First-principles data

Al7BN8 [Cm, No. 8], Pd_Al center, ordered-alloy cell, site 4b, N coordination number 4, mean interatomic distance to these N atoms 1.90 Å by DFT (r2SCAN) => distance from the Pd atom to its nearest neighbour, N (charge 0) 2.06 Å, displacement of the Pd atom from the lattice site (charge 0) 0.34 Å, distance from the Pd atom to its nearest neighbour, N (charge -2) 2.09 Å, displacement of the Pd atom from the lattice site (charge -2) 0.51 Å, distance from the Pd atom to its nearest neighbour, N (charge -3) 2.10 Å, displacement of the Pd atom from the lattice site (charge -3) 0.63 Å